Computed values

At the r²SCAN+rVV10 level, Rb2AuVSe4 (rubidium gold vanadium selenide) (space group Fddd) shows a calculated VBM–CBM gap of 1.11 eV.
According to DFT (r2SCAN), VNi6Rh intermetallic (space group Amm2) has a mean Bader effective charge Q_B of V of 1.16 e, a mean Bader effective charge Q_B of Ni of -0.11 e and a mean Bader effective charge Q_B of Rh of -0.53 e.
According to r²SCAN+rVV10, La3ScTe4 (lanthanum scandium telluride) (space group Cmmm) has a bulk resistivity times mean free path along the axis where the product is largest of 16.3 ×10⁻¹⁶ Ω m².
According to DFT (r2SCAN), LaCoSn3 intermetallic (space group Cmmm) has a plasma frequency ω_p of 3.12 eV, an rms band velocity at the Fermi level of 4.35 ×10⁵ m/s, a λ × ρ_0 of 25.1 ×10⁻¹⁶ Ω m², a minimum plasma energy ħω_p of 1.83 eV, a largest principal value of ω_p of 3.71 eV and a best-axis ρλ of 18.0 ×10⁻¹⁶ Ω m².
According to hybrid DFT (HSE06), Fr2Rb3AtO6 (space group C2/m) has a calculated E_g (direct) of 2.46 eV, a calculated electronic band gap E_g with SOC included of 2.48 eV and a calculated direct band gap with SOC of 2.48 eV.
At the DFT (r2SCAN) level, K6BaI8 (potassium barium iodide) (space group Fm-3m) shows a bandgap (r2SCAN, SOC not included) of 4.76 eV.
According to DFT (r2SCAN), Nb2Ru3Sn (space group Cmmm) has a R(450 nm) of 58 %, a R(550 nm) of 59 %, a R(633 nm) of 58 % and a R(650 nm) of 57 %.
At the DFT (r2SCAN) level, Hf6CuIn2 intermetallic (space group P-62m) shows a per-atom electron population of the occupied Hf(5d) states of 3.0, an occupied Hf 5d band center relative to the Fermi level of -1.55 eV, a per-atom electron population of the occupied Cu(3d) states of 9.5, an occupied Cu 3d band center relative to the Fermi level of -4.10 eV, a per-atom electron population of the occupied In(5s) states of 1.1 and an occupied In 5s band center relative to the Fermi level of -6.09 eV.
According to DFT (r2SCAN), Ag2BiO3 (silver bismuth oxide) (space group Pnn2) has an elastic tensor component C11 of 136 GPa, an elastic tensor component C12 of 105 GPa, an elastic tensor component C13 of 85.8 GPa, an elastic tensor component C22 of 179 GPa, an elastic tensor component C23 of 98.2 GPa and an elastic tensor component C33 of 116 GPa.
At the r²SCAN+U level, Ba2GdNpO6 (barium gadolinium neptunium oxide) (space group Fm-3m) shows a magnitude of the Gd spin magnetic moment with spin-orbit coupling of 6.79 μ_B, a magnitude of the Np spin magnetic moment with spin-orbit coupling of 1.70 μ_B and a total spin magnetization with SOC of 8.86 μB per formula unit.
According to hybrid DFT (HSE06), zircon-type ZrSiO4 has a calculated VBM–CBM gap of 6.45 eV. Measurements on it find a band gap of 6.5 eV (body-centred tetragonal, approximate experimental value).
According to r²SCAN+rVV10, Tl3CeY3Se8 (thallium cerium yttrium selenide) (space group R-3m) has a mean Bader effective charge Q_B of Tl of 0.59 e, a mean Bader effective charge Q_B of Ce of 1.84 e, a mean Bader effective charge Q_B of Y of 1.95 e and a mean Bader effective charge Q_B of Se of -1.18 e.
According to r²SCAN+rVV10 shifted to the HSE06 gap, Cs2TeSe4 (space group C2/m) has a calculated E_onset − E_g of 0.24 eV, an absorption threshold for vertical transitions at α = 10 μm⁻¹ of 2.16 eV, an absorption coefficient at 589 nm from direct transitions of 8.0 per μm and an ideal solar cell efficiency for a 0.5 μm thick absorber with direct absorption only of 21.1 %.
According to DFT (r2SCAN), CaAgZn10 (space group Pmmm) has a partial DOS of Ca 3d states at E_F per eV and Ca atom of 0.77, a partial DOS of Ag 4d states at E_F per eV and Ag atom of 0.042 and a partial DOS of Zn 3d states at E_F per eV and Zn atom of 0.008.
According to DFT (r2SCAN), La2Ag3Ga5 intermetallic (space group Ibam) has an average QTAIM atomic volume of La of 23.4 Å3, an average QTAIM atomic volume of Ag of 21.9 Å3 and an average QTAIM atomic volume of Ga of 19.1 Å3.
At the DFT (r2SCAN) level, Hf2SiP3 (space group P-4m2) shows a partial DOS of Hf 5d states at E_F per eV and Hf atom of 0.25, a partial DOS of Si 3p states at E_F per eV and Si atom of 0.16 and a partial DOS of P 3p states at E_F per eV and P atom of 0.22.